Computed values

Formula	Space group	Functional	Orientationally averaged effective hole mass (harmonic average) [m_e]	Voigt–Reuss–Hill shear modulus [GPa]	Hill Young's modulus E$_{H}$ [GPa]	C$_{11}$ [GPa]	C$_{12}$ [GPa]	C$_{13}$ [GPa]
ordered Mg$_{0.25}$Zn$_{0.25}$Cd$_{0.25}$Hg$_{0.25}$Te	I-4	GGA-PBEsol	0.164	15.30	40.95	54.25	36.06	35.85